{"formula": "Ca3ZnAl3Ge2", "sg": "P-62m", "xc": "r²SCAN+SOC", "atomic volume [Å3/atom]": 20.8}
{"formula": "Zr₂SiSb₃", "sg": "P4̄m2, #115", "xc": "PBEsol", "atomic volume [Å3/atom]": 21.5}
{"formula": "Hf6Ag5Au", "sg": "Cmm2", "xc": "N12", "atomic volume [Å3/atom]": 18.9}
{"formula": "TiCs₂F₄Cl₂", "sg": "C2/m, #12", "case": "at 3 GPa", "xc": "r2SCAN", "atomic volume [Å3/atom]": 20.5}
{"formula": "Au₂VZr₅", "sg": "P4̄m2, #115", "xc": "PBEsol", "remark": "not the ground state", "atomic volume [Å3/atom]": 19.2}
{"formula": "SnAlSc₆C₂", "sg": "Fm3̄m, #225", "xc": "TM", "atomic volume [Å3/atom]": 18.2}
{"formula": "Ti₃ZrHf₂N₆", "sg": "C2/m, #12", "xc": "PBEsol", "remark": "doubtful: it relaxed to a cell whose proportions differ from the given one's by over 8%", "atomic volume [Å3/atom]": 10.5}
{"formula": "K₄SiGeP₄", "sg": "I222, #23", "xc": "HSE06", "atomic volume [Å3/atom]": 28.0}